Calculated properties

Calculations on an O monovacancy close to the am-SiO<sub>2</sub>/beta-Ga<sub>2</sub>O<sub>3</sub>(-201) heterointerface (site with 4 Ga nearest neighbours, 6.1 Å into β-Ga<sub>2</sub>O<sub>3</sub> from interface 2) with TASK (remark: one site in one model; a metastable level in HSE06; the same calculation in HSE06 missed its lab check) yield an E(+1/0) − E<sub>V</sub>(β-Ga<sub>2</sub>O<sub>3</sub>) of 2.02 eV. Calculations on a near-interface V_O–S defect in the a-Al<sub>2</sub>O<sub>3</sub>/β-Ga<sub>2</sub>O<sub>3</sub>(-201) stack (1.1 Å from interface 1 on the β-Ga<sub>2</sub>O<sub>3</sub> side) with r²SCAN (remark: one site in one model; a metastable level in HSE06; the same calculation in HSE06 missed its lab check) yield an E(+2/+1) − E<sub>V</sub>(β-Ga<sub>2</sub>O<sub>3</sub>) of 0.77 eV and an E(+1/0) − E<sub>V</sub>(β-Ga<sub>2</sub>O<sub>3</sub>) of 0.96 eV.